At the PBE level, LaCuOTe (space group P4/nmm) shows a mass density of 6.94 g/cc, an energy above the lowest-energy combination of other phases of 11 meV per atom and an atomisation energy per atom of 5.20 eV/atom.
At the r2SCAN+rVV10 level, La2Cu2Sb3As (space group I4mm, No. 107) shows a mass density of 7.40 g/cc, an atomisation energy per atom of 4.40 eV/atom and a total density of states (TDOS) at E_F of 0.202 per eV per atom.
According to r2SCAN+rVV10, manganese(II) chromate (MnCrO4) (space group C2/m, No. 12) has a mass density of 4.57 g/cc, an energy above the lowest-energy combination of other phases of 174 meV per atom, an atomisation energy per atom of 5.09 eV/atom and a total density of states (TDOS) at E_F of 0.37 per eV per atom.
At the r2SCAN level, NaRh2O4 (sodium rhodium oxide) (space group Fd-3m, No. 227) shows a mass density of 5.77 g/cc, an energy above the lowest-energy combination of other phases of 56 meV per atom, an atomisation energy per atom of 4.48 eV/atom and a total density of states (TDOS) at E_F of 0.67 per eV per atom.
As measured, AuCl (I41/amd) has a density of 7.8 g/cm³ (293 K, pycnometry) and a cohesive energy of 526 kJ/mol (heats of formation). At the r2SCAN+rVV10 level, aurous chloride (AuCl) (space group I41/amd, No. 141) shows a mass density of 7.95 g/cc, an energy above the lowest-energy combination of other phases of 10 meV per atom and an atomisation energy per atom of 2.87 eV/atom.
As measured, MnFeO3 (bixbyite, Ia-3) has a density of 4.945 g/cm³. According to r2SCAN, MnFeO3 (manganese iron oxide) (space group Cc, No. 9) has a mass density of 5.27 g/cc, an energy above the lowest-energy combination of other phases of 21 meV per atom and an atomisation energy per atom of 5.14 eV/atom.
According to r2SCAN, IrBr2F4 (space group C2/m) has a mass density of 5.66 g/cc, an energy above the lowest-energy combination of other phases of 15 meV per atom, an atomisation energy per atom of 3.06 eV/atom and a total density of states (TDOS) at E_F of 0.37 per eV per atom.
At the PBE level, the Li-Sn compound Li5Sn (space group Cmcm, No. 63) shows a mass density of 2.38 g/cc, an atomisation energy per atom of 2.17 eV/atom and a total density of states (TDOS) at E_F of 0.36 per eV per atom.